{"compound": "cubic In2O3", "system": "pair made of Ti replacing In and Mg replacing In (TiIn–MgIn), charge +1, spin 1/2, on the In site with 6 O at a mean 2.18 Å and the In site with 6 O at a mean 2.19 Å, about C1 symmetry, nucleus: Mg with 6 O at 2.07 to 2.48 Å, part of the defect, 2.48 Å from the atom with the most spin", "method": "HSE06", "remark": "a lower, rearranged state exists; the isotropic part lacks core polarization", "isotropic ²⁵Mg hyperfine coupling a [MHz]": 0.58, "axial ²⁵Mg hyperfine coupling b (A∥ = a + 2b) [MHz]": -0.16}
{"compound": "MgO", "space_group": "Fm-3m", "system": "B on Mg's site next to B on Mg's site, charge -1, spin 1/2, about C2v symmetry, nucleus: Mg with 6 O at 2.03 to 2.18 Å, 2.67 Å from the atom with the most spin, mean of 4 alike", "method": "DD-PBE0 on HSE06 geometries", "remark": "the isotropic part lacks core polarization", "isotropic ²⁵Mg hyperfine coupling a [MHz]": 1.04, "axial ²⁵Mg hyperfine coupling b (A∥ = a + 2b) [MHz]": 0.10}
{"compound": "θ-Al2O3", "space_group": "C2/m", "system": "Mg on Al's site next to a vacancy of Al, charge -1, spin 3/2, on the Al site with 4 O at a mean 1.77 Å and the Al site with 6 O at a mean 1.93 Å, about Cs symmetry, nucleus: Mg with 6 O at 1.99 to 2.15 Å, part of the defect, 3.56 Å from the atom with the most spin", "method": "DD-PBE0 on HSE06 geometries", "remark": "the ground state is unsure; the isotropic part lacks core polarization", "isotropic ²⁵Mg hyperfine coupling a [MHz]": 0.28, "axial ²⁵Mg hyperfine coupling b (A∥ = a + 2b) [MHz]": -0.06}
{"compound": "HfO2", "space_group": "Pca21", "system": "Mg on Hf's site next to Ta on Hf's site, charge -2, spin 1/2, about C1 symmetry, nucleus: Mg with 6 O at 2.12 to 2.30 Å, part of the defect, 3.65 Å from the atom with the most spin", "method": "HSE06", "remark": "the electron may be partly the host's own; the isotropic part lacks core polarization", "isotropic ²⁵Mg hyperfine coupling a [MHz]": -0.23, "axial ²⁵Mg hyperfine coupling b (A∥ = a + 2b) [MHz]": -0.09}
{"compound": "wurtzite AlN", "space_group": "P63mc", "system": "pair made of Mg replacing Al and B replacing Al (MgAl–BAl), charge 0, spin 1/2, about Cs symmetry, nucleus: Mg with 4 N at 2.02 to 2.12 Å, part of the defect, 3.08 Å from the atom with the most spin", "method": "HSE06", "remark": "the isotropic part lacks core polarization", "isotropic ²⁵Mg hyperfine coupling a [MHz]": 0.00, "axial ²⁵Mg hyperfine coupling b (A∥ = a + 2b) [MHz]": -0.11}